According to HSE06, Au3Ag2Sn3 in P63/mcm (remark: doubtful: it includes the strain energy of another functional's geometry) has a formation energy of -0.05 eV/atom.
According to r2SCAN, a neutral Pd interstitial in Y3RhPd2InSn2 in Cm (27-atom cell, from the pure elements) has a formation energy of 1.39 eV.